DFT results

Calculations on P on As's site at the intrinsic stacking fault on (111) in InAs (F-43m) (charge 0) with r2SCAN (VASP) yield a relaxation volume far from the fault of -5.5 Å^3.
With r²SCAN, we obtain for Mo on Ti's site in rock-salt TiN (Fm-3m) (remark: not checked against measurements) a defect relaxation volume of 1.1 Å^3, a biaxial strain coefficient of the formation energy, (001) plane, tensile strain positive of -31 meV/% and a formation energy change per unit tensile strain under [100] uniaxial stress of -13 meV/%.